First-principles data

Crystal, Space group, System, Method, Surface energy [J/m²]
rhombohedral boron phosphide, R-3m, "(11-20)-oriented surface, film 4.8 angstroms in thickness", SevenNet-l3i5 (machine-learned potential), 1.69